Calculated properties

| Formula | Case | Method | Result |
|---|---|---|---|
| the reactant complex of the gas-phase abstraction Ru(dmbd)(CO)3 + CH3 → Ru(CH3C(CH2)C(CH2)CH2)(CO)3 + CH4 | doublet; dmbd: 2,3-dimethylbutadiene | ωB97X-D3(BJ) | C-H bond length (bond that breaks during the reaction) 1.10 Å; Mayer bond order for the carbon–hydrogen bond that undergoes cleavage in the reaction 0.95; d(C–H) for the bond formed by the reaction 2.84 Å; C-H Mayer bond order (bond formed by the reaction) 0.00 |
| transition state of the gas-phase abstraction Ru(CH2CHCHCH2)(PhEt) + Cl → Ru(cyclo[C(CHCH3)CHCHCHCHCH])(CH2CHCHCH2) + HCl | doublet path; PhEt: ethylbenzene | ωB97X-D3(BJ) | breaking C–H bond length 1.60 Å; Mayer bond order (MBO) of the C–H bond being broken 0.26; length of the developing chlorine–hydrogen bond 1.42 Å; MBO of the forming Cl–H bond 0.69 |